{"formula": "Rh thermal ALD on Rh(111) (precursor: Rh(C5H5)(C2H4)2, reactant: H₂)", "case": "doses: 10 Pa for 2 s then 100 Pa for 10 s, with 5 s purges", "xc": "a mean-field microkinetic model on optB88-vdW//rev-vdW-DF2 (worse than guessing on published processes)", "remark": "this model missed its lab check; the model has no sink for the precursor's carbon, so any that stays limits growth; self-limited growth", "net Rh deposition per ALD cycle at 400 °C [atoms/nm²]": 2.4}